According to rev-vdW-DF2, Ir(CH2CH)(C2H4)(acac)/Ir(100) (acac: acetylacetonate) has a longest C–O bond in the adsorbed species of 1.39 angstrom.
According to r2SCAN meta-GGA, an In atom (with a share of the trapped electrons; neighbours O at 2.06, 2.13, 2.19 and 2.28 Å; nearest metal In at 2.78 Å; 1.75 Å from the defect) at an O vacancy holding one H (charge -1; as H on metal; the missing O was bonded to 3 In; nearest metals In at 1.7 Å, In at 1.9 Å, In at 2.2 Å, In at 3.3 Å and In at 3.7 Å) in amorphous ternary oxide containing indium and zinc in a mole ratio of 2 to 1 (remark: a learned potential made the glass; it may ionize in a larger cell; metals trap two of the electrons, and in HSE06 such forms are almost never as stable as charge +1) has an excess s-electron population in the atomic sphere over that of the same atom in the absence of the defect of 0.10.
At the HSE06 ΔSCF on r2SCAN geometries level, the metal atom (of those within 4 Å) whose 1s level changes most at an O vacancy (charge +2) in amorphous In-Ga-Zn oxide (In:Ga:Zn = 5:1:6) (remark: not checked against measurements; a learned potential made the glass; without the cell's charged background, about 0.2 eV higher per unit of positive charge; some sites include a lasting rearrangement of the glass) shows an avg. ΔBE(Zn 2p) (14 Zn sites, vs. mean Zn BE of the defect-free film) of 0.57 eV, a lowest Zn 2p chemical shift from the mean zinc binding energy in the defect-free film (14 sites where the atom is zinc) of -0.32 eV, a XPS binding-energy shift of Zn 2p from the zinc average in the defect-free film (highest value among 14 sites where the probed atom is Zn) of 1.04 eV, a Zn 2p ⟨ΔEb⟩ over the 5 sites with bonds to 3 O (zero at the mean Zn binding energy of the film without defects) of 0.93 eV and a Zn 2p ⟨ΔEb⟩ over the 8 sites with bonds to 4 O (zero at the mean Zn binding energy of the film without defects) of 0.36 eV.
At the HSE06 ΔSCF on HSE06+D3(BJ) geometries level, a Hf atom (bonded to 5 O at 1.90 to 2.12 Å; 2.2 Å from the defect's centre; 5.2 Å into the amorphous HfO2 from the interface) at an O vacancy (charge +2; 3.2 Å into the amorphous HfO2 from the interface) in a stack of a-HfO2 on monolayer WS2 (remark: atoms' shifts narrowly missed their lab check; one small model of the interface; the frozen core made Hf's shifts 21% too large in test molecules) shows a Hf 4f core-level shift relative to the same atom in the defect-free structure of 0.85 eV.